crystal	symmetry	method	DOS within ~0.4 eV of EF [states/eV per atom]
Nb2Mo6CN7	P3m1	r²SCAN+rVV10	0.314